Computed values

CCSD(T)//ωB97X-D3(BJ) run on gas-phase dissociative electron attachment e⁻ + C2F5CH2OH → CF3CF2CH2⁻ (much stretched) + OH, parent molecule: 2,2,3,3,3-pentafluoro-1-propanol (remark: not checked against measurements) finished: thermodynamic threshold energy at 0 K = 2.25 eV